DFT results

Task: estimate the r2SCAN result for the (10-10) surface of La3Ga5SnO14 [P321].
Answer: surface energy 1.32 J/m2